Calculated properties

rev-vdW-DF2 gives solid Fe(C5H4Cl)(C5H5) (C5H4Cl has SMILES Clc1cc[cH-]c1) (molecular solid with P21/c symmetry, 8-formula-unit primitive cell, idealized ordered version of a disordered crystal) a ⟨Fe–C⟩ of 2.033 Å, a smallest intermolecular C–H separation of 2.64 Å, a smallest intermolecular Cl–H separation of 2.75 Å, a shortest H···H contact between neighboring molecules of 2.34 Å and a smallest intermolecular Fe–C separation of 4.28 Å.
RPBE on rescaled r2SCAN geometries gives an unsupported Ø 0.81 nm nanowire with [100] axial orientation, made of Al₃Hf (No. 139) (D022, Al₉Hf₃ per repeat unit, i.e. 12 atoms) (remark: functionals differ widely on its moments) a density of states at the Fermi level of 0.693 states/(eV atom).
harmonic transition-state theory on RPBE//rev-vdW-DF2 predicts that the reaction Ir(CH2CHCH2)(CO)3* → Ir(CO)3* + CH2CHCH2* on Ir(211) precovered with 7.7 NH per nm² (1.82 nm² cell) (remark: an adsorbed state may be short-lived; it may split as it lands; the barrier may be far too high, as the path may not begin at the reactant's lowest pose; may be too fast, as any rise to the separated fragments isn't counted) has a log10 of the forward rate constant in s⁻¹ at 200 °C of -2.4, a log10 of the forward rate constant in s⁻¹ at 300 °C of 0.2 and a log10 of the forward rate constant in s⁻¹ at 400 °C of 2.1.
DD-PBE0 on HSE06 geometries gives a substitutional palladium impurity at the titanium site (PdTi) in tetragonal strontium titanium trioxide (charge -2, spin 1, about Ci symmetry, nucleus: Ti with 6 O at 1.80 to 2.02 Å, 3.9 Å from the atom with the most spin, mean of 4 alike) (remark: hardly checked against measurements for such a metal; some of the distortion may be the host's own; the orbital term is left out, and may be large) a dipolar hyperfine constant T for ⁴⁷Ti (A∥ = a_iso + 2T) of -0.67 MHz.
RPBE gives WC (tungsten monocarbide) (No. 187) (WC-type, equibiaxial tensile strain in the (101̄0) plane, relaxed along the plane normal) a true stress averaged over the two in-plane directions at ε_biax = 0.8% of 6.60 GPa, a true stress averaged over the two in-plane directions at ε_biax = 2% of 15.8 GPa, a true stress averaged over the two in-plane directions at ε_biax = 4% of 29.2 GPa, a true stress averaged over the two in-plane directions at ε_biax = 6% of 40.2 GPa, a true stress averaged over the two in-plane directions at ε_biax = 8% of 49.0 GPa and a true stress averaged over the two in-plane directions at ε_biax = 10% of 55.5 GPa.
r2SCAN predicts that Ge on Zr's site next to Ta on Zr's site in monoclinic ZrO2 (P21/c) (charge -1) (remark: such values missed their lab check) has an initial-state chemical shift of the oxygen 1s binding energy for one atom 1.5 Å from the centre of the defect, referenced to the perfect lattice of -0.24 eV, an initial-state chemical shift of the oxygen 1s binding energy for one atom 1.6 Å from the centre of the defect, referenced to the perfect lattice of -0.43 eV, an initial-state chemical shift of the oxygen 1s binding energy for one atom 2.3 Å from the centre of the defect, referenced to the perfect lattice of -0.22 eV, an initial-state chemical shift of the oxygen 1s binding energy for one atom 2.7 Å from the centre of the defect, referenced to the perfect lattice of 0.04 eV, an initial-state O 1s core-level binding-energy shift relative to the perfect crystal (single atom 2.8 Å from the defect center, lower value of the 2 inequivalent sites at that distance) of -0.10 eV and an O 1s BE(defective) − BE(pristine), initial state only, single atom, higher-valued of 2 kinds of site at 2.8 Å from the defect centre of -0.04 eV.
PBEsol on r2SCAN geometries predicts that a substitutional nickel impurity at the silicon site (NiSi) in TiSi (titanium monosilicide) (No. 62) (remark: not checked against measurements) has a defect formation energy of dissolved Ni, chemical potentials fixed by bulk Ni and bulk Si of 0.98 eV.
PBEsol+SOC + Landauer transport gives Cu at the Σ3 (112)[11̄0] symmetric tilt grain boundary (coherent twin) in bcc W (dopant on W site, 1.36 dopant atoms/nm²) (remark: the same calculation in r2SCAN missed its lab check on pure metals' clean boundaries; the functionals differ widely on the added resistance; may not be converged) an excess specific resistance relative to the clean boundary of 0.080 fΩ m², an AR of 1.27 fΩ m², a mean probability of electron backscattering at the interface of 49.9 % and a G/A (Landauer) of 0.3919 ×10¹⁵ S/m².
r2SCAN predicts that the (112) antiphase boundary in BP (boron monophosphide) (No. 216) (cell with two inequivalent boundaries, repeated every 30 Å) (remark: not checked against measurements; an upper limit for either boundary, as the two edges lie on different ones) has a calculated decrease in band gap of 0.566 eV.
harmonic transition-state theory on RPBE//rev-vdW-DF2 predicts that CH₃CH₂CH₂CH₂(ads) → CH₃CH₂CH₂CH(ads) + H(ads) on Al/Cu-terminated θ-CuAl₂(101) has a log10 of the forward rate constant in s⁻¹ at 200 °C of -0.2, a log10 of the forward rate constant in s⁻¹ at 300 °C of 2.1, a log10 of the forward rate constant in s⁻¹ at 400 °C of 3.7 and a log10 of the site-normalized backward rate constant in s⁻¹ at unit coverages, 300 °C of 7.2.
harmonic transition-state theory on r2SCAN+rVV10//rev-vdW-DF2 gives the surface step SiH₂I₂* → SiHI₂* + H* on the Ni termination of δ-Ni₂Si(100) (cell axes b < a < c) covered beforehand with 2.9 CH₂CHCH₂ per nm² (surface cell area 1.05 nm²) (remark: the same calculation in rev-vdW-DF2 missed its lab check on clean surfaces' barriers; the layer rearranges into a higher form than its reference, and a lower one may exist) a log10 of the site-normalized backward rate constant in s⁻¹ at unit coverages, 300 °C of 8.0 and a common logarithm of the reaction probability per surface collision from the gas phase at 300 °C, layer blocking not included of 0.0.
DD-RSH-CAM predicts that a substitutional iridium impurity at the germanium site (IrGe) in ordered GeSe₀.₇₅S₀.₂₅ (No. 2) (at the 2i position of the ordered alloy, a site surrounded by 1 S and 2 Se atoms at 2.53 Å on average) (remark: a charge may not be stable) has a lowest stable charge state of -3 e.
r2SCAN+rVV10 predicts that ZrO₂:(Sc,W) in the polar Pca2₁ phase, on 6.25% and 3.12% of cation sites respectively (relaxed lattice parameters and positions (zero stress), one Zr₂₉Sc₂WO₆₄ SQS, no configurational averaging) (remark: not checked against measurements) has a cell length a of 5.265 Å, a cell parameter b of 5.048 Å and a c-axis length of 5.076 Å.
LC-ωPBE-D3(BJ)/SMD//B3LYP-D4 gives the combined attack of H₃PO₄ and H₃O⁺ on a Si(OSiH₃)(OH)₂-OH cluster representing SiO₂ with Si–O bond rupture in aqueous medium (3 more waters included explicitly, 1 mol dm⁻³ etchant with its components already associated, proceeds associatively) (remark: this method missed its lab check) an activation free energy at 25 °C (largest rise from the reactants or any earlier minimum) of 65.3 kJ mol⁻¹ and a log10 of the Eyring rate constant per bond (s⁻¹) at 25 °C and 1 M preassociated etchant of 1.4.
r2SCAN+rVV10 gives the reaction Zr-O + H2 → Zr-H + H-O of one molecule with one Zr-O bond in amorphous Zr2Al2O7 (at one 2.17 Å bond picked as typical, with the attacked Zr bonded to 7 O, and the leaving O to 1 Al and 2 Zr at angles of 97° and 107° to the bond) (remark: a learned potential made the glass) a calculated Eg(Γ) before the molecule arrives of 3.92 eV and a calculated Γ-point band gap of the supercell in the pre-reaction complex of 3.92 eV.
PBEsol ΔSCF on r2SCAN+rVV10 geometries predicts that a Zr atom (in C6H18N3Zr; bonded to 3 N, and to O and Cl of the surface) of the adsorbed product of the step O-H* + Zr(NMe2)4 → O-Zr(NMe2)3* + HNMe2 on chlorinated α-Al₂O₃(0001) surface holding 5.1 bridging OH and 5.1 terminal Cl per nm² (surface concentration Γ = 0.73 nm⁻²) (remark: its lab check passed, but had no case like this; its calibration, in a metal, may not carry over; the product may have lower forms; less sure for a transition metal in a compound) has a Zr 3d5/2 BE (vs. E_vac of the adsorbate-free surface, one-point calibration to experiment) of 188.12 eV.
HSE06 predicts that Tc on Sn's site in rutile SnO2 (P42/mnm) (charge +1, spin 1, about C2h symmetry, nucleus: O with 3 Sn at 2.05 to 2.08 Å, 3.79 Å from the atom with the most spin, mean of 4 alike) has a local p-channel spin population (PAW-sphere projection) of 0.007 electrons.
r2SCAN predicts that monoclinic (P21/c) HfO2 with Sr on 3.12% of the cation sites and W on 3.12% of the cation sites (stress-free, one quasi-random Hf30SrWO64 cell) (remark: not checked against measurements) has a minimum pseudocubic lattice parameter of 5.129 Å, a second-longest pseudocubic lattice parameter of 5.194 Å and a longest pseudocubic axis of 5.299 Å.
PBEsol ΔSCF on r2SCAN+rVV10 geometries predicts that a Ni atom (in C8H18N2Ni; bonded to H and 2 N, and to 2 Si of the surface) of the adsorbed product of the step Si-H* + Ni(iPr-amd)2 → Si-Ni(iPr-amd)* + HiPr-amd (iPr-amd = N,N'-diisopropylacetamidinato) on hydrogen-passivated Si(100)-2×1 surface with a single H on every dimer atom (surface concentration Γ = 0.85 nm⁻²) (remark: not checked against measurements; the product may have lower forms; less sure for a transition metal in a compound) has a Ni 2p3/2 CLS relative to Ni coordinated to 4 C in an isolated Ni(CO)₄ molecule of -4.16 eV.
HISS predicts that O_i point defect near the interface of a-HfO₂ on a-InGaZnO₄ (1.1 Å into the amorphous HfO2 from interface 2, bonded to 1 Hf + 1 O + 1 Zn at charge +2, bonded to 3 Hf at charge -2) (remark: one site in one model; its depth differs with its charge; the same calculation in HSE06 missed its lab check) has an effective correlation energy U for defect charge q = +1 of -0.68 eV and an effective correlation energy U for defect charge q = 0 of 2.15 eV.
r2SCAN-D4/SMD//B3LYP-D4 predicts that the aqueous cleavage of the Si-Ge bond of Si(GeH3)(OH)2-GeH3 (a cluster model of SiGe) by HF2⁻ (1 further explicit water, etchant at 1 mol/L, associative path) (remark: this method missed its lab check; with so few waters the separated reactants lie too high, so the etchant seems too reactive) has a Gibbs free energy of the reactant complex relative to the separated reactants at 25 °C of -0.5 kJ mol⁻¹, a ΔG of TS1 for Si-F bond formation at 25 °C with respect to the separate reactants of 43.6 kJ mol⁻¹, a G(first intermediate, adduct) − G(separated reactants) at 25 °C of 21.0 kJ mol⁻¹, a ΔG of TS2 vs. separated reactants (Si–Ge cleavage, 25 °C) of 36.0 kJ mol⁻¹, a Gibbs free energy of the second intermediate (bond cleaved, new group on the central atom) relative to the separated reactants at 25 °C of 9.7 kJ mol⁻¹ and a Gibbs free energy change at 25 °C from the separated reactants to the third transition state (2 H transfers) of 3.6 kJ mol⁻¹.
G0W0@ωB97X-D3(BJ)//ωB97X-D3(BJ) gives gaseous PCl2(OtBu) (name: (tert-butoxy)dichlorophosphine) a binding energy of occupied level 1, counted from the highest, with levels of like energy grouped of 9.9 eV, a binding energy of occupied level 2, counted from the highest, with levels of like energy grouped of 11.1 eV, a binding energy of occupied level 3, counted from the highest, with levels of like energy grouped of 11.4 eV, a binding energy of occupied level 4, counted from the highest, with levels of like energy grouped of 11.6 eV, a binding energy of occupied level 5, counted from the highest, with levels of like energy grouped of 12.1 eV and a binding energy of occupied level 6, counted from the highest, with levels of like energy grouped of 12.6 eV.
DD-r2SCAN predicts that the phosphorus-yttrium pair (PSi–YZr) in zircon (ZrSiO₄) (lowest-energy configuration for each charge state) (remark: not checked against measurements) has a lowest eigenvalue of the elastic dipole tensor in charge state 0 (positive for lattice expansion) of 5.2 eV, a P2 (q = 0), elastic dipole tensor eigenvalue with P1 ≤ P2 ≤ P3 (positive for expansion) of 10.2 eV and a P1 in the 0 charge state (elastic dipole principal values ordered P1 ≥ P2 ≥ P3, positive for dilatation of the crystal) of 10.2 eV.
DD-RSH-CAM predicts that a substitutional cadmium impurity at the aluminum site (CdAl) in yttrium aluminum garnet (Y₃Al₅O₁₂) (at the 16a Wyckoff position with 6 O nearest neighbours, average distance 1.92 Å) (remark: a lower state may be missing; a charge may not be stable; this method missed its lab check on levels) has a ZPL (e⁻ capture at q = 0) of 6.21 eV, a reorganization energy for electron capture by the q = 0 defect of 0.87 eV, a ⟨ħω⟩ (e⁻ capture, initial q = 0) of 77 meV, a Huang–Rhys factor S (lower bound, electron capture, q = 0) of 11.3, a classical energy barrier to non-radiative electron capture by the defect in charge state 0 of 8.21 eV and an emission peak energy for radiative electron capture in charge state 0 of 5.34 eV.
r2SCAN gives Na on Ga's site in β-Ga2O3 (C2/m) (on the Ga site with 6 O neighbours at a mean 2.00 Å, net spin 1 μB at charge +1 and 0 μB at charge 0) (remark: the spin is unsure) a configuration-coordinate difference ΔQ between the q = +1 and q = 0 equilibrium geometries of 1.53 amu^½ Å and a maximum displacement of any atom between the q = +1 and q = 0 geometries of 0.09 Å.
DD-PBE0 predicts that interstitial O in amorphous In-Ga oxide (In:Ga = 1:5) (at a site where it rests at charge 0 as a peroxide ion, with O bonded to Ga at 2.00 Å, Ga at 2.09 Å, and O bonded to Ga at 1.87 Å, Ga at 1.99 Å, Fermi level at the conduction band minimum, against ½O2) (remark: a learned potential made the glass; not checked against measurements, and a related check on crystals missed; one site in one model) has an E_f (q = -2) of -2.59 eV.
LAK on r2SCAN+rVV10 geometries predicts that 2H-WSe2 (P63/mmc) with S on 1% of the Se sites (3.2×10²⁰ cm⁻³) (bulk layered crystal, periodic array of neutral dopants, at the undoped r2SCAN+rVV10 lattice, no spin-orbit coupling) (remark: not checked against measurements) has a conduction electron group velocity as a fraction of the undoped band's at the filling level for one electron per dopant atom, corrected for folding by the dopant superlattice of 0.99, a spectral weight of the unfolded conduction band at the level corresponding to one electron per dopant of 100 %, a contribution of sulfur orbitals to the conduction band at the hypothetical Fermi surface for one electron per dopant of 0.3 % and a projected weight of the undoped conduction band on the atom to be replaced, at the level one electron per dopant would reach of 0.4 %.
HSE06 gives B on Ga's site next to a vacancy of Ga in zinc-blende GaAs (F-43m) (charge 0, spin 3/2, about Cs symmetry, nucleus: As with 1 B at 2.16 Å and 3 Ga at 2.49 Å, 3.47 Å from the atom with the most spin) (remark: the ground state is unsure; the isotropic part lacks core polarization; in a test radical the isotropic part was over 25% off the all-electron value) a ⁷⁵As isotropic hyperfine coupling constant a_iso of 24.2 MHz and a b(⁷⁵As) (anisotropic hf term, A∥ = a + 2b) of 5.57 MHz.
BEEF-vdW on rescaled rev-vdW-DF2 geometries predicts that subsurface interstitial N under the Sc-terminated ScSi(010) surface (axes c < a < b, 1.7 N atoms/nm², most stable site up to 2.15 Å deep) (remark: the same calculation in rev-vdW-DF2 missed its lab check on pure metals; reference state: run without spin, though it may be magnetic) has an energy relative to the N adatom of 0.48 eV.
r2SCAN predicts that the boron-boron pair (BC–BC) in diamond (carbon) (charge 0, D3d symmetry, atom: the other of the defect's two B, with 3 C and 1 B as neighbours) has a maximum eigenvalue of the atom's 3×3 on-site Hessian block (all other atoms frozen) of 44.1 eV/Å², an on-site IFC (intermediate axis, other atoms fixed) of 43.0 eV/Å² and a smallest eigenvalue of the on-site force-constant matrix with all other atoms held fixed of 16.9 eV/Å².
r2SCAN with semicore states gives an O atom (bonded to 3 In and 1 Zn at 2.01 to 2.20 Å) in amorphous oxide with a metal composition of In:Ga:Zn = 10:1:1 (defect-free, melt-quenched sample 6) (remark: such values missed their lab check; a learned potential made the glass) a ¹⁷O C_Q of 4.90 MHz.
transition-state theory with Eckart tunneling on ωB97M-V//ωB97X-D3(BJ) predicts that the gas-phase abstraction Ru(cymene)(tmm) + F → Ru(cyclo[C(CH(CH3)2)CHCHC(CH2)CHCH])(tmm) + HF (cymene: p-cymene, tmm: trimethylenemethane) (remark: not checked against measurements; in ωB97M-V at 300 °C it's limited by collisions, so only an upper bound; overstated, as the saddle lies below the reactants) has a log₁₀ reaction probability per collision (100 °C, high-pressure limit) of 0.0, a log₁₀ reaction probability per collision (200 °C, high-pressure limit) of 0.0, a log₁₀ reaction probability per collision (300 °C, high-pressure limit) of 0.0 and a log₁₀ reaction probability per collision (400 °C, high-pressure limit) of 0.0.